DFT results

DFT (r2SCAN) gives Cu2TiGa in F-43m a states at the Fermi level per eV per atom of its element (Cu 3d) of 0.14, a states at the Fermi level per eV per atom of its element (Ti 3d) of 1.31, a states at the Fermi level per eV per atom of its element (Ga 4s) of 0.013 and a states at the Fermi level per eV per atom of its element (Ga 4p) of 0.30.